| formula | symmetry | theory | lattice constant a [angstrom] | c [angstrom] |
|---|---|---|---|---|
| tetragonal BaSrNb2O6 | P4/mmm | DFT (PBEsol) | 4.044 | 8.085 |
| tetragonal TiNi2AuZn2 | P4mm | DFT (PBE) | 2.956 | 9.530 |